tetragonal ZrTaFe₂ intermetallic (P4/mmm) / r2SCAN meta-GGA / theoretical energy gap including spin-orbit interaction 0.00 eV
BaMgPt2Si2 (P-3m1) / r2SCAN meta-GGA / theoretical energy gap including spin-orbit interaction 0.00 eV